Calculated properties

At the r2SCAN level, CdHfN2 (space group P3m1, #156) shows a hole effective mass (harmonic mean over directions) of 0.391 m_e.

According to r²SCAN+rVV10, HfVSn2O8 (space group Immm, #71) (remark: doubtful) has a hole effective mass (harmonic mean over directions) of 4.094 m_e.

According to r2SCAN, MgCdZnSe3 (space group P3m1, #156) has a hole effective mass (harmonic mean over directions) of 0.381 m_e.

At the r²SCAN+D3(BJ) level, an atomically thin sheet of Mg2Ga2S5 (space group P-3m1, #164) (1-layer-thick film) shows a hole effective mass (harmonic mean over directions) of 0.601 m_e.

According to PBEsol, Ga2Al3N5 (space group C2/m) (remark: doubtful) has a hole effective mass (harmonic mean over directions) of 0.693 m_e.

According to PBEsol, Rb2CaSn2Se4 (space group C2/m, #12) (remark: doubtful) has a hole effective mass (harmonic mean over directions) of 0.515 m_e.

According to r²SCAN+D3(BJ), Se (space group C2221) (remark: doubtful: it relaxed to a cell whose proportions differ from the given one's by over 8%) has a hole effective mass (harmonic mean over directions) of 1.060 m_e. Measurements on Se (trigonal, P3121) find a hole mass of 1.4 m_e (density-of-states).

According to r²SCAN+SOC, Sr2AsCl (space group R-3m, #166) has a hole effective mass (harmonic mean over directions) of 0.709 m_e.